According to PBEsol (partly with r2SCAN force constants) + T-matrix and Boltzmann transport, a Fe atom occupying a Hf lattice site in monoclinic hafnium oxide (space group P2_1/c) (charge state -1, 5 unpaired electrons, free-carrier scattering neglected, defect concentration 1 × 10²⁰ cm⁻³) (remark: the same calculation in r2SCAN missed its lab check on dopants that give free carriers; the defect's scattering is probably a little low; leaves out scattering by the defect's spin or reorientation; the host's anharmonic force constants fit less well than usual) has a mode-averaged phonon-defect scattering rate at 1.5 THz with only the interatomic force constants (IFCs) perturbed of 4.4 ns⁻¹, a mode-averaged phonon-defect scattering rate at 2 THz with only the interatomic force constants (IFCs) perturbed of 39 ns⁻¹, a mode-averaged phonon-defect scattering rate at 3 THz with only the interatomic force constants (IFCs) perturbed of 72 ns⁻¹, a mode-averaged phonon-defect scattering rate at 4 THz with only the interatomic force constants (IFCs) perturbed of 47 ns⁻¹, a mode-averaged phonon-defect scattering rate at 6 THz with only the interatomic force constants (IFCs) perturbed of 58 ns⁻¹ and a mode-averaged phonon-defect scattering rate at 8 THz with only the interatomic force constants (IFCs) perturbed of 69 ns⁻¹.